* As2 Ta1, (101)-cut slab, ≈10-Å-thick layer: N12 density of states within about 0.2 eV of the Fermi energy 0.474 states/eV per atom
* tetragonal Co1 Ni1 P2 Sr1 (I-4m2), (100) facet, 7.6 Å thick layer: HSEsol density of states within about 0.2 eV of the Fermi energy 0.248 states/eV per atom, near-E_F spin polarization 35.24 %, largest local spin magnetic moment μ_spin 1.387 μ_B